When the hydrogen interstitial in monoclinic zirconium dioxide (spin magnetic moments of 1 and 0 μB in charge states 0 and -1, respectively, metastable in charge state -1) is calculated with HISS (remark: one charge is never the lowest (negative U); a lower electronic state was found; such barriers missed their lab check, and real ones can be far lower), the Eb,n (classical, CC diagram, q = 0 before capture) is 0.14 eV and the Marcus-theory energy barrier to electron capture, initial charge 0 is 0.14 eV. When the cobalt interstitial in 4H-silicon carbide (net magnetization 1 μB (q = 0), 0 μB (q = -1)) is calculated with HISS (remark: one charge is never the lowest (negative U); such barriers missed their lab check, and real ones can be far lower), the Eb,n (classical, CC diagram, q = 0 before capture) is 0.46 eV and the Marcus-theory energy barrier to electron capture, initial charge 0 is 0.36 eV. We ran DD-r2SCAN on an yttrium-for-silicon substitution in beta-silicon nitride (net magnetization 2 μB (q = +1), 1 μB (q = 0)) (remark: it has rearranged away from the named sites; from an extrapolated curve; such barriers missed their lab check, and real ones can be far lower) and found that its classical hole capture barrier at charge 0 from the configuration coordinate diagram is 0.00 eV. We ran DFT (r2SCAN) on a complex of a gallium vacancy defect and a manganese-for-gallium substitution in gallium(III) nitride (net magnetization 4 μB (q = +1), 5 μB (q = 0)) (remark: the spin is unsure; a lower electronic state was found; from an extrapolated curve; such barriers missed their lab check, and real ones can be far lower) and found that its Eb,n (classical, CC diagram, q = +1 before capture) is 0.19 eV. When a gold-for-hafnium substitution in baddeleyite-type hafnia (net magnetization 0 μB (q = -3), 1 μB (q = -4)) is calculated with DFT (r2SCAN) (remark: it has rearranged away from the named sites; one charge is never the lowest (negative U); the host also self-traps holes; such barriers missed their lab check, and real ones can be far lower), the classical hole capture barrier at charge -4 from the configuration coordinate diagram is 2.34 eV. We ran HISS on a nitrogen-for-oxygen substitution in zinc(II) oxide (net magnetization 1 μB (q = 0), 0 μB (q = -1)) (remark: this level is far from its measurements; from an extrapolated curve; such barriers missed their lab check, and real ones can be far lower) and found that its classical hole capture barrier at charge -1 from the configuration coordinate diagram is 0.54 eV. We ran DFT (r2SCAN) on interstitial Ru in α-Al2O3 [R-3c] (net spin 1 μB at charge +3 and 0 μB at charge +2, in a metastable form at charge +3) (remark: such barriers missed their lab check, and real ones can be far lower) and found that its classical hole capture barrier at charge +2 from the configuration coordinate diagram is 0.00 eV and its ΔEb for h⁺ capture (Marcus), initial charge state +2 is 0.00 eV. We ran hybrid DFT (HSE06) on the copper interstitial in silicon (net magnetization 0 μB (q = +1), 1 μB (q = 0)) (remark: depends on the cell's size; such barriers missed their lab check, and real ones can be far lower) and found that its Eb,n (classical, CC diagram, q = +1 before capture) is 0.38 eV and its Marcus-theory energy barrier to electron capture, initial charge +1 is 0.27 eV. We ran DFT (r2SCAN) on a complex of the hydrogen interstitial and an oxygen vacancy defect in monoclinic gallium(III) oxide (on O bonded to 4 Ga at 2.01 Å on average, magnetization 0 μB per cell at charge +3 and 1 μB per cell at charge +2, not the lowest-energy form at charge +2) (remark: one charge is never the lowest (negative U); the pair isn't bound at some charges; the host also self-traps holes; such barriers missed their lab check, and real ones can be far lower) and found that its classical hole capture barrier at charge +2 from the configuration coordinate diagram is 1.46 eV. We ran DD-r2SCAN on a fluorine-for-oxygen substitution in quartz (silicon dioxide) [P3221] (spin magnetic moments of 1 and 0 μB in charge states 0 and -1, respectively, metastable in charge state 0) (remark: one charge is never the lowest (negative U); it has rearranged away from the named sites; one vibration describes it poorly; such barriers missed their lab check, and real ones can be far lower) and found that its Eb,n (classical, CC diagram, q = 0 before capture) is 0.29 eV, its Marcus-theory energy barrier to electron capture, initial charge 0 is 0.05 eV and its ΔEb for h⁺ capture (Marcus), initial charge state -1 is 0.95 eV. We ran HISS on the fluorine interstitial in IGZO [P2/m] (cation-ordered structure, total magnetic moment 1 μB for q = 0 and 0 μB for q = -1) (remark: one vibration describes it poorly; such barriers missed their lab check, and real ones can be far lower) and found that its Eb,n (classical, CC diagram, q = 0 before capture) is 0.04 eV. We ran DFT (r2SCAN) on a complex of silicon at a substitutional site and nitrogen at a substitutional site in germanium (net magnetization 0 μB (q = +1), 1 μB (q = 0)) (remark: one charge would lose its carrier to a band; the carrier changes its orbital on the way; such barriers missed their lab check, and real ones can be far lower) and found that its classical hole capture barrier at charge 0 from the configuration coordinate diagram is 0.15 eV. When a silicon-for-nitrogen substitution in aluminum nitride (net magnetization 1 μB (q = 0), 0 μB (q = -1)) is calculated with DFT (r2SCAN) (remark: from an extrapolated curve; such barriers missed their lab check, and real ones can be far lower), the classical hole capture barrier at charge -1 from the configuration coordinate diagram is 1.32 eV. We ran DD-r2SCAN on a vacancy of Hf in HfSiO4 [I41/amd] (net spin 1 μB at charge -1 and 0 μB at charge -2) (remark: one charge is never the lowest (negative U); the carrier changes its orbital on the way; from an extrapolated curve; such barriers missed their lab check, and real ones can be far lower) and found that its classical hole capture barrier at charge -2 from the configuration coordinate diagram is 0.14 eV. We ran HISS on a vacancy of Zr in HfZrO4 [Pc] (net spin 0 μB at charge -2 and 1 μB at charge -3, in a metastable form at charge -3) (remark: a lower electronic state was found; one charge is never the lowest (negative U); one vibration describes it poorly; the host also self-traps holes; such barriers missed their lab check, and real ones can be far lower) and found that its classical hole capture barrier at charge -3 from the configuration coordinate diagram is 0.52 eV. We ran HISS on the hydrogen interstitial in hexagonal lanthana (spin magnetic moments of 1 and 0 μB in charge states 0 and -1, respectively, metastable in charge state 0) (remark: one charge is never the lowest (negative U); the host also self-traps holes; such barriers missed their lab check, and real ones can be far lower) and found that its classical hole capture barrier at charge -1 from the configuration coordinate diagram is 0.20 eV and its ΔEb for h⁺ capture (Marcus), initial charge state -1 is 0.14 eV. We ran HISS on a silver-for-titanium substitution in rutile titania [P42/mnm] (spin magnetic moments of 0 and 1 μB in charge states -1 and -2, respectively, metastable in charge state -2) (remark: the spin is unsure; a lower electronic state was found; depends on the cell's size; such barriers missed their lab check, and real ones can be far lower) and found that its Eb,n (classical, CC diagram, q = -1 before capture) is 0.40 eV and its Marcus-theory energy barrier to electron capture, initial charge -1 is 0.41 eV. When a beryllium-for-indium substitution in cubic indium(III) oxide (indium site having 6 oxygen neighbours, mean distance 2.19 Å, excess of spin-up over spin-down worth 1 μB at charge 0 and 0 μB at charge -1) is calculated with HISS (remark: the same atoms are lower as another defect; the host also self-traps holes; from an extrapolated curve; such barriers missed their lab check, and real ones can be far lower), the classical hole capture barrier at charge -1 from the configuration coordinate diagram is 0.05 eV. We ran hybrid DFT (HSE06) on gallium at a substitutional site in carbon [Fd-3m] (net magnetization 1 μB (q = 0), 0 μB (q = -1)) (remark: the carrier changes its orbital on the way; from an extrapolated curve; such barriers missed their lab check, and real ones can be far lower) and found that its classical hole capture barrier at charge -1 from the configuration coordinate diagram is 0.86 eV.